{"formula": "Cu2AgMg3", "sg": "#123", "case": "neutral missing Cu atom, 24-atom supercell, elemental reference states", "xc": "LDA", "remark": "doubtful: it includes the strain energy of another functional's geometry", "E_f [eV]": 0.40}